Al6Ge5 (R-3c), (10-11) surface, ending in Al over Al and Ge / r²SCAN / tensile surface stress averaged over directions: 0.0 N/m
Cu2TiS4 (Imma), (011) surface, ending in half a plane of Cu over Cu and S / r²SCAN / tensile surface stress averaged over directions: -0.4 N/m
(10-11)-oriented AlB2-type NbB2 surface, B-terminated, with Nb beneath / r²SCAN / tensile surface stress averaged over directions: 4.6 N/m
Nb3Al2C (P4132), (100) surface, ending in Nb over Al / r²SCAN / tensile surface stress averaged over directions: 1.9 N/m
(100)-oriented α-PtBi2 surface, Bi-terminated, with Bi and 2 Pt beneath / r²SCAN+rVV10 / tensile surface stress averaged over directions: -0.5 N/m
Ta7Nb2 (P-3m1), (11-20) surface, ending in Ta7Nb2 over Ta7Nb2 / r²SCAN / tensile surface stress averaged over directions: 2.4 N/m
(11-20)-oriented YAlCO surface (No. 186), YAlCO-terminated, with YAlCO beneath / r²SCAN / tensile surface stress averaged over directions: -0.3 N/m
(110)-oriented Ni2CuAl3 surface (No. 123), Ni2CuAl3-terminated, with Ni2CuAl3 beneath / r²SCAN / tensile surface stress averaged over directions: 3.4 N/m
LaMgZn2 (Fm-3m), (111) surface, ending in half a plane of Mg over Zn / r²SCAN / tensile surface stress averaged over directions: 0.5 N/m
(110)-oriented BaAl2Te4 surface (No. 125), terminated by half a layer of Ba, with Te beneath / r²SCAN+rVV10 / tensile surface stress averaged over directions: -0.1 N/m
(210)-oriented TiP2 surface (No. 62), Ti-terminated, with P beneath / r²SCAN / tensile surface stress averaged over directions: 1.4 N/m
(10-11)-oriented K2Pb(OH)6 surface (No. 148), H-terminated, with O beneath / r²SCAN / tensile surface stress averaged over directions: 0.1 N/m
(101)-oriented HgGeSe surface (No. 11), Hg-terminated, with Ge and Se beneath / r²SCAN+rVV10 / tensile surface stress averaged over directions: 0.5 N/m
(110)-oriented V7Ge surface (No. 200), terminated by half a layer of V, with 2 V and VGe beneath / r²SCAN / tensile surface stress averaged over directions: 1.3 N/m
SrCd2 (Imma), (110) surface, ending in Cd over Sr / r²SCAN / tensile surface stress averaged over directions: 0.5 N/m
(11-20)-oriented Cd4Te3Se surface (No. 160), Cd4Te3Se-terminated, with Cd4Te3Se beneath / r²SCAN+rVV10 / tensile surface stress averaged over directions: 0.3 N/m
(10-10)-oriented EuCdSn surface (No. 186), terminated by half a layer of Eu, with CdSn beneath / r²SCAN / tensile surface stress averaged over directions: 0.0 N/m
(110)-oriented Hf4CN3 surface (No. 221), terminated by half a layer of Hf2N2, with Hf2CN beneath / r²SCAN / tensile surface stress averaged over directions: 2.5 N/m
(110)-oriented VCoB3 surface (No. 63), V-terminated, with Co beneath / r²SCAN / tensile surface stress averaged over directions: 1.8 N/m
(10-10)-oriented La3CuSnSe7 surface (No. 173), Se-terminated, with Se and La beneath / r²SCAN+rVV10 / tensile surface stress averaged over directions: 1.1 N/m
(100)-oriented Fe5Al6 surface (No. 71), Fe5Al6-terminated, with Fe5Al6 beneath / r²SCAN / tensile surface stress averaged over directions: 2.2 N/m
(110)-oriented Sc6Sn2O surface (No. 225), terminated by half a layer of Sc, with Sc2Sn2O beneath / r²SCAN / tensile surface stress averaged over directions: 0.7 N/m
(011)-oriented Ba2FeSbS5 surface (No. 62), BaS-terminated, with SbS2 beneath / r²SCAN+rVV10 / tensile surface stress averaged over directions: 0.1 N/m
(010)-oriented Nb2VC2 surface (No. 12), Nb2VC2-terminated, with Nb2VC2 beneath / r²SCAN / tensile surface stress averaged over directions: 2.7 N/m